First-principles data

| Crystal | Symmetry | Method | Net moment [μB/atom] |
|---|---|---|---|
| SrGe2As2 | R-3m | vdW-DF3-opt2 | 0.00 |